| Compound | Space group | Case | Theory | Cell volume per atom [Å3/atom] |
|---|---|---|---|---|
| PbSn4SeTe4 | I4/mmm | +1% (001) biaxial strain | MACE-MPA-0 (machine-learned potential) | 32.8 |
| CoCu | P3m1 | -0.75% biaxial strain in the (0001) plane | DFT-PBE | 11.3 |